DFT results

Ba2CaRuFe2O9 (P-3m1)
functional: r²SCAN+rVV10
total magnetic moment per atom: 0.77 μB/atom

Pb2Sn4TeSSe4 (Cmmm)
functional: MACE-MPA-0 (machine-learned potential)
volume per atom: 29.1 Å3/atom

Rb₄Hg₂O (C2/m)
functional: r2SCAN meta-GGA
formation energy from the elements: -0.56 eV atom⁻¹

CuSnSb (F4̄3m), (110) face, t_film = 4.6 Å
functional: HISS
computed band-gap energy: 0.00 eV

In₆PAs₅ (R3), neutral copper in an interstitial position, 24-atom supercell, elemental reference states
functional: HSE06 hybrid DFT
remark: doubtful: it includes the strain energy of another functional's geometry
formation energy E_f: 1.69 eV

V₂TiO₅ (Cmcm)
functional: PET-OMat-S (machine-learned potential)
lowest zone-center optical phonon frequency (negative if imaginary): 124.9 cm^-1

ScMnGe (P4/nmm)
functional: PBEsol+DMFT
highest long-lived on-site d-electron moment in the paramagnetic (PM) phase: 2.302 μ_B
largest instantaneous d-shell moment m_inst: 2.834 μ_B

TiW₈ (I4/mmm), (100) face, t_film = 9.5 Å
functional: PET-OMAD-S (machine-learned potential)
surface energy γ: 4.29 J/m²

Mg₅Bi (P6̄2m), (101̄0) face, t_film = 14.4 Å
functional: rMS-RPBEl
near-Fermi-level density of states (DOS, window half-width ≈ 0.2 eV): 0.532 states/eV per atom

YNi₂Ge (P6₃/mmc), (101̄0) face, t_film = 10.5 Å
functional: HSEsol
near-Fermi-level density of states (DOS, window half-width ≈ 0.2 eV): 0.459 states/eV per atom

CoAuIn (P3m1)
functional: r2SCAN meta-GGA
near-Fermi-level density of states (DOS, window half-width ≈ 0.2 eV): 0.640 states/eV per atom
spin polarisation in the vicinity of the Fermi level: -58.90 %
largest local spin magnetic moment μ_spin: 1.544 μ_B

HfTiCu (P4/nmm), (110) face, t_film = 6.5 Å
functional: r²SCAN+rVV10
work function Φ: 4.10 eV

Hf2Fe3Sn (P63/mmc), (10-10) surface, 4.4 Å film
functional: PBEsol+DMFT
computed band-gap energy: 0.00 eV

rhombohedral diantimony tritelluride
functional: r²SCAN+rVV10
computed max. energy gap near EF: 0.274 eV
computed HOMO-LUMO energy gap ΔEHL: 0.274 eV
lab value: band gap 0.3 eV (tetradymite, 298 K)

YHBrI (P6̄m2), neutral yttrium vacancy (site 1 of 2), 32-atom supercell
functional: rev-vdW-DF2
remark: doubtful: the moment doesn't fit the electron count, so bands are partly filled on this k-mesh
total spin magnetic moment of the cell: 0.849 μ_B
largest local spin magnetic moment μ_spin: 0.084 μ_B

KRhSe₂ (P3̄m1)
functional: LAK
electron band mass: 0.38 m_e

MnFe (P6̄m2), chromium atom occupying an iron lattice site, substitution level 1/18
functional: DFT (PBEsol)
substitution energy: 0.38 eV

Cs₂LiSb (Cmcm), (010) face, t_film = 8.7 Å
functional: HSE06 hybrid DFT
computed minimum vertical band gap: 0.657 eV

K2WO3S (P-1), Sb substituting for S, 1 in 4
functional: WC
remark: doubtful: it includes the strain energy of another functional's geometry
substitution energy: 3.64 eV

HfW₂C₂ (R3̄m), phosphorus atom occupying a carbon lattice site, substitution level 1/14
functional: r2SCAN meta-GGA
near-Fermi-level density of states (DOS, window half-width ≈ 0.4 eV): 0.410 states/eV per atom

Sc₅SiS₅ (C2/m), lutetium atom occupying a scandium lattice site (site 1 of 3), substitution level 1/20
functional: HSE06 hybrid DFT
near-Fermi-level density of states (DOS, window half-width ≈ 0.4 eV): 0.182 states/eV per atom

Y₂SnTe₄ (P1̄), bismuth atom occupying a tin lattice site, substitution level 1/5
functional: HSE06 hybrid DFT
remark: doubtful: the cell isn't fully relaxed
substitution energy: 0.92 eV

Ru₂PtAl₃ (Cmmm)
functional: PBEsol+DMFT
highest long-lived on-site d-electron moment in the paramagnetic (PM) phase: 0.055 μ_B
largest instantaneous d-shell moment m_inst: 1.355 μ_B
m*/m_band: 1.089

Ti₂Ru (I4/mmm), (100) face, t_film = 6.1 Å
functional: r2SCAN meta-GGA
average nearest-neighbor distance: 2.491 Å
film thickness t from the outermost nuclear positions: 4.488 Å
shortest interatomic distance d_min: 2.469 Å

Pb₆S₅Te (C2/m)
functional: DFT (PBEsol)
volume per atom: 27.0 Å3/atom

Rb₂AgAuH₆ (I4/mmm)
functional: DFT (PBEsol)
electron band mass: 0.37 m_e

CaSb₂O₄ (C2/m), neutral hydrogen in an interstitial position, 28-atom supercell
functional: r²SCAN+D3(BJ)
largest local spin magnetic moment μ_spin: 0.093 μ_B

Hf₃Ir₅ (Pbam)
functional: SevenNet-0 (machine-learned potential)
formation energy from the elements: -0.89 eV atom⁻¹

Zr₂TiS₃Se₃ (Cm), atomically thin sheet, 2L
functional: HSE06+D3
E_vac − E_CBM: 5.28 eV

chalcopyrite magnesium silicon arsenide, yttrium atom occupying a magnesium lattice site, substitution level 1/16
functional: DFT (PBEsol)
remark: doubtful
total spin magnetic moment of the cell: 0.495 μ_B
largest local spin magnetic moment μ_spin: 0.095 μ_B

Al₆SO₂Se₆ (Imm2)
functional: MACE-MPA-0 (machine-learned potential)
formation energy from the elements: -1.29 eV atom⁻¹

InGa₃Al₂N₆ (C2), (100) face, t_film = 9.6 Å
functional: HISS+SOC
computed band-gap energy: 3.45 eV